{"compound": "HfRb2Te2F", "space_group": "P-3m1", "method": "r2SCAN+rVV10", "transparency bandwidth above the lowest plasmon energy [eV]": 0.00, "width of the spectral range with hyperbolic behavior [eV]": 0.83, "C*ab": 12, "color coordinate L*": 54, "a* (CIE 1976 L*a*b*)": 5, "b* component in CIE L*a*b* color space": 11}
{"compound": "Al3PtNa2O6", "space_group": "R-3m", "method": "DFT-r2SCAN", "transparency bandwidth above the lowest plasmon energy [eV]": 0.00, "width of the spectral range with hyperbolic behavior [eV]": 1.10, "C*ab": 9, "color coordinate L*": 40, "a* (CIE 1976 L*a*b*)": 3, "b* component in CIE L*a*b* color space": -9}
{"compound": "Sr2Te5Cl2", "space_group": "P-4m2", "method": "DFT-r2SCAN", "transparency bandwidth above the lowest plasmon energy [eV]": 0.00, "width of the spectral range with hyperbolic behavior [eV]": 2.59, "C*ab": 4, "color coordinate L*": 87, "a* (CIE 1976 L*a*b*)": -1, "b* component in CIE L*a*b* color space": 3}
{"compound": "Na3C4S", "space_group": "P3m1", "method": "r2SCAN+rVV10", "transparency bandwidth above the lowest plasmon energy [eV]": 1.01, "width of the spectral range with hyperbolic behavior [eV]": 1.33, "C*ab": 20, "color coordinate L*": 44, "a* (CIE 1976 L*a*b*)": -6, "b* component in CIE L*a*b* color space": -19}